the uncharged aqueous species [Cu(C$_2$H$_7$NO)(OH)] (linear, singlet, ligand bound by 1 amine N, protonated at alcohol O; ligand, in any protonation state: ethanolamine) was studied in ωB97M-V/SMD//B3LYP-D4 with no outer waters, where its Wiberg bond order between copper and the ligand's amine nitrogen equals 0.27 and its Cu-OH bond order (Wiberg) equals 0.30.
aqueous [Cu(NH2OH)(H2O)3]⁺ (roughly seesaw, singlet, ligand bound by 1 amine N, protonated at O on N; ligand, in any protonation state: hydroxylamine) was studied in ωB97M-V/SMD//B3LYP-D4 with no outer waters, where its Wiberg bond order between copper and the ligand's amine nitrogen equals 0.25, its minimum Cu–water Wiberg bond order equals 0.04 and its greatest Cu–O$_w$ Wiberg index among the water ligands equals 0.16.
Within ωB97M-V/SMD//B3LYP-D4 with no outer waters, aqueous [Cu(C2H4NO2)(OH)]⁻ (linear, singlet, ligand bound by 1 amine N; ligand, in any protonation state: glycinate) is found to have a Wiberg bond order between copper and the ligand's amine nitrogen of 0.25 and a Cu-OH bond order (Wiberg) of 0.29.